reaction Si2Cl6* → 2 SiCl3* on Si-terminated tetragonal MoSi2(112) precovered with 3.2 N(CH3)2 per nm², A = 1.24 nm² by harmonic transition-state theory on rev-vdW-DF2 (remark: this method missed its lab check on clean surfaces' barriers; DFT didn't follow the whole path; may be too fast, as any rise to the separated fragments isn't counted; further bonds break past the saddle) -> log10(kf/s⁻¹) at 200 °C -6.3, log10(kf/s⁻¹) at 300 °C -3.2, log10(kf/s⁻¹) at 400 °C -1.0, log10 of the reactive sticking probability at 300 °C, assuming no blocking by the layer -15.5
amorphous Ga-Zn oxide (Ga:Zn = 5:1), O atom (bonded to 3 Ga and 1 Zn at 1.85 to 2.19 Å), defect-free, quenched sample 8 by HSE06 on r²SCAN geometries (remark: such values missed their lab check; a learned potential made the glass; the sign means little, as η is near 1) -> electric quadrupole coupling constant C_Q of the O-17 nucleus 2.02 MHz